Computed values

crystal; space group; system; functional; remark; result
Mg2CdSe3; Cmc21; -; r2SCAN; -; "average high-frequency dielectric constant 4.797; mean long-wavelength refractive index 2.190"
CsK2YNb2O8; P-3m1; -; r2SCAN+D3(BJ); -; "average high-frequency dielectric constant 3.122; mean long-wavelength refractive index 1.767; birefringence (n_e − n_o) 0.019"
KAgNaIrH6; F-43m; -; r2SCAN+D3(BJ); -; "average high-frequency dielectric constant 4.309; mean long-wavelength refractive index 2.076; birefringence (n_e − n_o) 0.000"
LiCuInAlTe4; I-4; under uniaxial strain of +3% in the [110] direction; PBEsol; doubtful; "average high-frequency dielectric constant 9.095; mean long-wavelength refractive index 3.016"
Mg2Zn3CdO6; P1; -; PBEsol; doubtful; "average high-frequency dielectric constant 4.525; mean long-wavelength refractive index 2.127"
BeZnSi2P4; I-4; -; PBEsol; doubtful; "average high-frequency dielectric constant 10.35; orientation-averaged phonon thermal conductivity at 300 K 39.75 W/(m·K); 300 K lattice thermal conductivity (LTC) transverse to the c axis 40.71 W/(m·K); c-axis phonon thermal conductivity κ_ph at T = 300 K 37.82 W/(m·K); mean phonon thermal conductivity κ_ph at 300 K, excluding phonon-isotope scattering 42.82 W/(m·K); mean long-wavelength refractive index 3.216"
Na3AgCl3Br; Pm-3m; -; r2SCAN+D3(BJ)-ATM; -; "average high-frequency dielectric constant 3.020; mean long-wavelength refractive index 1.738; birefringence (n_e − n_o) 0.000"
BaGa2Se2Te2; Cccm; -; PBEsol; doubtful; "average high-frequency dielectric constant 7.717; mean long-wavelength refractive index 2.778"